ordered Ge0.8Si0.2 (C2/m, No. 12); GGA-PBEsol; minimum interatomic distance excluding H atoms 2.406 angstrom